Computed values

Co8Fe [I4/mmm] by SevenNet-l3i5 (machine-learned potential) (remark: without LO-TO splitting) → top zone-centre optical mode 259 1/cm